Calculated properties

According to PBEsol, CsLi2P (Pmmn) has a formation energy per atom of -0.5 eV/atom.
According to r²SCAN-L, CaLa3 (P-6m2) has a formation energy per atom of 0.0 eV/atom.
According to WC, KNaLiVSe4 (I-4) has a formation energy per atom of -1.0 eV/atom.
At the r2SCAN level, Cu2InScO4 (P2/m) shows a formation energy per atom of -2.0 eV/atom.
At the PET-MAD-S 1.6+D3(BJ) (machine-learned potential) level, Mo4S7Se (Cm) shows a formation energy per atom of -1.0 eV/atom.
At the SevenNet-0 (machine-learned potential) level, Cu2AuBiSe4 (I-42m) shows a formation energy per atom of -0.2 eV/atom.
According to optB86b-vdW, TaMo3Se7Te (P3m1) (remark: doubtful: it includes the strain energy of another functional's geometry) has a formation energy per atom of -0.6 eV/atom.
According to rev-vdW-DF2, La4SnSe2S (I4/mmm) has a formation energy per atom of -1.8 eV/atom.
At the MS-PBEl level, CsRbAg2Te2 (P-3m1) shows a formation energy per atom of -0.7 eV/atom.
According to r²SCAN+rVV10, RuRh5 (Cmmm) has a formation energy per atom of 0.0 eV/atom.
At the LDA level, Cd3Zn5O8 (P3m1) (remark: doubtful: it includes the strain energy of another functional's geometry) shows a formation energy per atom of -1.5 eV/atom.
At the LDA level, ScSb3STe5 (Pm) (remark: doubtful: it includes the strain energy of another functional's geometry) shows a formation energy per atom of -0.4 eV/atom.
At the rSCAN level, cesium lithium tungstate (I-4) (remark: doubtful: it includes the strain energy of another functional's geometry) shows a formation energy per atom of -2.4 eV/atom.
At the PBEsol level, LiSr2CuO4 (P4/mmm) shows a formation energy per atom of -2.0 eV/atom.
According to HSE06+D3(BJ), HfZr3S8 (Pm) has a formation energy per atom of -1.9 eV/atom.
At the PBEsol level, BaIr2BP (I4mm) shows a formation energy per atom of -0.7 eV/atom.
At the HSE06 level, AgAl4 (I4/mmm) shows a formation energy per atom of 0.0 eV/atom.
At the HSE06 level, Mg6ZrTe8 (Fm-3m) (remark: doubtful: it includes the strain energy of another functional's geometry) shows a formation energy per atom of -1.0 eV/atom.
According to rMS-RPBEl, BaSrAl2Ga2O8 (P-3) has a formation energy per atom of -2.5 eV/atom.
According to r2SCAN, RbIBr (C2/m) has a formation energy per atom of -1.5 eV/atom.
According to PET-MAD-S 1.6 (machine-learned potential), InGaAl2N3As (Pm) has a formation energy per atom of -0.5 eV/atom.
At the PET-OMAD-S (machine-learned potential) level, VMo (P4/mmm) (m/n superlattice, m = 3, n = 3) shows a formation energy per atom of -0.1 eV/atom.
At the PBEsol level, Ni3Cu (P4/mmm) shows a formation energy per atom of 0.0 eV/atom.
According to PET-OMat-S (machine-learned potential), CuLuS2 (R-3m) has a formation energy per atom of -1.2 eV/atom.